First-principles data

K2Cu3As4O12 (C2/m, no. 12)
functional: r2SCAN+U
number of 4p electrons per arsenic atom in filled states: 1.5
mean energy of the filled arsenic 4p states measured from the valence band edge: -4.35 eV
number of 2p electrons per oxygen atom in filled states: 5.0
mean energy of the filled oxygen 2p states measured from the valence band edge: -2.99 eV

YAgSe2 (P-3m1)
functional: r2SCAN meta-GGA
E_hull: 25 meV per atom
cohesive energy per atom: 4.42 eV atom⁻¹
calculated density: 6.10 g/cm³
observed: YAgSe2 (orthorhombic, AgErSe2 type, P212121): density 5.79 g/cm³ (X-ray density)